PBEsol on HSE06 geometries predicts that an O vacancy with added F (charge +1; 1.8 Å into the amorphous HfO2 from the interface; nearest its centre are F at 0.0 Å, Hf at 2.2 Å and Hf at 2.2 Å) in a stack of all-amorphous HfO2-on-InGaZn4O7 stack (remark: atoms' shifts narrowly missed their lab check; one small model of the interface) has a defect-induced Hf 4f core-level binding energy shift (initial-state approximation, single atom at 2.2 Å from the defect centre, lower-valued of 2 groups there) of 0.26 eV, a defect-induced ΔE_B(Hf 4f) (initial state, one atom 2.2 Å from the defect center, higher of 2 distinct values there) of 0.43 eV, an initial-state shift in the 4f binding energy of one hafnium atom caused by the defect centered 2.4 Å away of 0.29 eV, a defect-induced O 1s core-level binding energy shift (initial-state approximation, single atom at 2.4 Å from the defect centre, lower-valued of 2 groups there) of 0.16 eV, a defect-induced ΔE_B(O 1s) (initial state, one atom 2.4 Å from the defect center, higher of 2 distinct values there) of 0.23 eV and a defect-induced O 1s core-level binding energy shift (initial-state approximation, single atom at 2.6 Å from the defect centre, lower-valued of 2 groups there) of 0.14 eV.
ωB97M-V/SMD//B3LYP-D4 predicts that the third intermediate in the aqueous cleavage of the Si-O bond of SiF3-OSn(OH)3 (a cluster model of a silicate of Sn) by HF2⁻ (3 further explicit waters, etchant at 1 mol/L, associative path; at this point: adduct) has a Si-O WBO (bond to leaving group) of 0.46, an intrinsic atomic orbital (IAO) charge on the Si center of 1.99 e and a leaving-oxygen IAO charge of -0.84 e.
r2SCAN gives an O atom (bonded to 1 In and 2 Ga; 3.98 Å from the defect) at interstitial H (charge -1; as H on metal; nearest metals In at 1.7 Å, Ga at 2.4 Å, Ga at 2.9 Å, In at 2.9 Å and In at 3.2 Å) in a-In–Ga–Zn–O with cation ratio In:Ga:Zn = 3:1:1 (remark: such values missed their lab check; a learned potential made the glass; usually not the lowest form at this charge) a nuclear quadrupole coupling constant C_Q of ¹⁷O of 5.22 MHz and a quadrupolar asymmetry parameter η_Q of 0.75.
HSE06 predicts that the (Ga_Ge–Si_Ge) defect complex in rutile GeO2 (charge 0, spin 1/2, about Cs symmetry, nucleus: Ge with 6 O at 1.87 to 1.92 Å, 4.27 Å from the atom with the most spin, mean of 2 alike) has a nuclear quadrupole coupling constant C_Q of ⁷³Ge of 17.8 MHz, an electric field gradient asymmetry parameter of 0.24, a Voronoi spin population of the atom of 0.000 electrons, a spin-up minus spin-down s occupation in the atom's PAW sphere of -0.001 electrons and a N_d↑ − N_d↓ in the atom's PAW sphere of 0.001 electrons.